PBEsol (partly with r2SCAN force constants) + T-matrix and Boltzmann transport run on β-silicon nitride, S atom occupying a N lattice site (S(N)), 2c position of the N sublattice (on the triad axis), defect charge -1, 1E20 defects/cm3, 300 K, relaxation-time approx., free-carrier scattering not included (remark: the same calculation in r2SCAN missed its lab check on dopants that give free carriers; the defect's scattering is probably a little low; this method makes the pure crystal's conductivity far too high) finished: frequency up to which the spectral thermal conductivity integrates to 50% of κ_lat = 3.2 THz, phonon mean free path (MFP) at which cumulative κ reaches 50% of the total = 330 nm
r2SCAN + T-matrix and Boltzmann transport run on magnesia, Sb atom occupying a Mg lattice site (Sb(Mg)), defect charge -1, conc. 1E20 cm-3, temp. 300 K, relaxation-time approx., w/o free-carrier scattering (remark: this method missed its lab check on dopants that give free carriers; the defect's scattering is probably a little low; may not be converged in the phonon mesh) finished: frequency up to which the spectral thermal conductivity integrates to 50% of κ_lat = 7.8 THz, phonon mean free path (MFP) at which cumulative κ reaches 50% of the total = 11 nm
r2SCAN + T-matrix and Boltzmann transport run on wurtzite AlN [P63mc], Zr on Al's site, charge -1, 2 unpaired electrons, no free-carrier scattering, 1e20 defects/cm³, 300 K, relaxation-time approximation (remark: this method missed its lab check on dopants that give free carriers; the defect's scattering is probably a little low; leaves out scattering by the defect's spin or reorientation) finished: frequency up to which the spectral thermal conductivity integrates to 50% of κ_lat = 3.1 THz, phonon mean free path (MFP) at which cumulative κ reaches 50% of the total = 220 nm
PBEsol (partly with r2SCAN force constants) + T-matrix and Boltzmann transport run on 4H-silicon carbide [No. 186], Na atom occupying a C lattice site (Na(C)), 4H, Na on the C(h) site, off-center (interstitial–vacancy-like), q = +2, 1 unpaired electron, 1×10²⁰ cm⁻³, no free-carrier scattering, T = 300 K, RTA (remark: the same calculation in r2SCAN missed its lab check on dopants that give free carriers; the defect's scattering is probably a little low; leaves out scattering by the defect's spin or reorientation; may not be converged in the phonon mesh; from a small supercell, whose images affect the defect strongly; rough, as a distortion around the defect is nearly unstable; sensitive to a small gap between the defect's levels) finished: frequency up to which the spectral thermal conductivity integrates to 50% of κ_lat = 2.6 THz, phonon mean free path (MFP) at which cumulative κ reaches 50% of the total = 760 nm
PBEsol (partly with r2SCAN force constants) + T-matrix and Boltzmann transport run on zinc(II) oxide, Cr atom occupying a Zn lattice site (Cr(Zn)), charge state +1, 3 unpaired electrons, free-carrier scattering neglected, defect concentration 1 × 10²⁰ cm⁻³, T = 300 K, RTA (remark: the same calculation in r2SCAN missed its lab check on dopants that give free carriers; the defect's scattering is probably a little low; leaves out scattering by the defect's spin or reorientation; the force constants are rough; sensitive to a small gap between the defect's levels) finished: frequency up to which the spectral thermal conductivity integrates to 50% of κ_lat = 1.9 THz, phonon mean free path (MFP) at which cumulative κ reaches 50% of the total = 76 nm
r2SCAN + T-matrix and Boltzmann transport run on zinc blende boron phosphide [No. 216], H atom occupying a P lattice site (H(P)), q = +2, H relaxed off-site, no electron–phonon scattering, defect density 1e20 cm⁻³, T = 300 K, relaxation time approximation (remark: this method missed its lab check on dopants that give free carriers) finished: frequency up to which the spectral thermal conductivity integrates to 50% of κ_lat = 3.0 THz, phonon mean free path (MFP) at which cumulative κ reaches 50% of the total = 620 nm